Simulation summary

- a 6-atom Bi cluster on W(110), lowest flat-lying form: r2SCAN+rVV10 shortest Bi-Bi distance in the cluster 3.34 Å, nearest-neighbor distance to a surface W atom 2.79 Å, cluster charge by Bader (QTAIM) partitioning -0.84 e, Hirshfeld-partitioned net spin moment on the supported cluster 0.0 μB, cluster/support interaction energy with the isolated cluster kept at its adsorbed geometry (positive for attraction) 21.34 eV
- gas-phase reaction Zr(NEtMe)4 + HF → ZrF(NEtMe)3 + HNEtMe: ωB97M(2)//PBE0-D3(BJ) (remark: not checked against measurements) 298 K reaction enthalpy -127.6 kJ/mol